Computed values

Crystal, Symmetry, System, Method, Remark, Isotropic ¹¹⁵In hyperfine coupling a [MHz], Axial ¹¹⁵In hyperfine coupling b (A∥ = a + 2b) [MHz]
bixbyite In2O3, Ia-3, "Ga on In's site next to Mo on In's site, charge +1, spin 1, on the In site with 6 O at a mean 2.18 Å and the In site with 6 O at a mean 2.19 Å, about C1 symmetry, nucleus: In with 6 O at 2.16 to 2.27 Å, 3.38 Å from the atom with the most spin", HSE06 hybrid DFT, the isotropic part lacks core polarization, 112, 1.67